Calculations on a sheet of Ga4TeSe2S with PBE+D4 yield a hole eff. mass (directional harmonic avg.) of 0.209 mₑ. With r2SCAN meta-GGA, we obtain for a sheet of SnPbBi4Te8 (remark: doubtful: the gap is so narrow that the bands may be inverted) a hole eff. mass (directional harmonic avg.) of 0.447 mₑ. With DFT (PBEsol), we obtain for ScInGa2O6 (space group P3m1) (remark: doubtful) a hole eff. mass (directional harmonic avg.) of 0.720 mₑ. Calculations on K3Cl2Br (space group P-3m1, trigonal) (+1% isotropic strain within the (0001) plane) with SCAN yield a hole eff. mass (directional harmonic avg.) of 1.429 mₑ. Calculations on a sheet of SnPt2S2Te3Se (uniaxial strain ε_xx = -1.2%, x ∥ shortest lattice vector) with vdW-DF-cx (remark: doubtful) yield a hole eff. mass (directional harmonic avg.) of 0.629 mₑ. With revPBE+D3(BJ), we obtain for Ga2AlBAs4 (space group Pm, monoclinic) (-0.75% uniaxial deformation along [100]) a hole eff. mass (directional harmonic avg.) of 0.126 mₑ. With DFT (PBE), we obtain for Ba2HfZrO6 (space group Fm-3m, cubic) (-3% isotropic strain within the (001) plane) a hole eff. mass (directional harmonic avg.) of 1.147 mₑ. With DFT (PBE), we obtain for BaFe2HfO6 (space group R3, rhombohedral) (+1% isotropic strain within the (10-10) plane) (remark: doubtful) a hole eff. mass (directional harmonic avg.) of 2.060 mₑ. With rSCAN, we obtain for In2Ga2P3As (space group R3m) (+3% uniaxial strain along [0001], other dimensions held) a hole eff. mass (directional harmonic avg.) of 0.134 mₑ. Calculations on ordered HfS1.75Se0.25 (space group P3m1, trigonal) (-0.75% isotropic strain within the (0001) plane) with revPBE yield a hole eff. mass (directional harmonic avg.) of 0.668 mₑ. With DFT (PBE), we obtain for ordered Hf0.25Zr0.75S2 (space group I-42m, tetragonal) a hole eff. mass (directional harmonic avg.) of 0.471 mₑ. With DFT (PBE), we obtain for AgCuBr2 (space group R3m) (+1.5% uniaxial strain along [0001]) a hole eff. mass (directional harmonic avg.) of 0.517 mₑ, a total energy per atom referenced to zero strain of 0.636 meV per atom and an axial stress under uniaxial loading (tensile positive) of 0.534 GPa. Calculations on CdHgZn2S4 (space group Cm, monoclinic) (-3.6% isotropic strain within the (010) plane) with DFT (PBEsol) yield a hole eff. mass (directional harmonic avg.) of 0.306 mₑ. Calculations on Al4TeSe2S (space group P3m1, trigonal) with PBEsol+D3(BJ) yield a hole eff. mass (directional harmonic avg.) of 0.305 mₑ. With r2SCAN meta-GGA, we obtain for Ge3Hf3N8 (space group Pm) (remark: doubtful) a hole eff. mass (directional harmonic avg.) of 2.375 mₑ. Calculations on KSn2Br5 (space group I4/mcm, tetragonal) with r2SCAN meta-GGA yield a hole eff. mass (directional harmonic avg.) of 1.462 mₑ.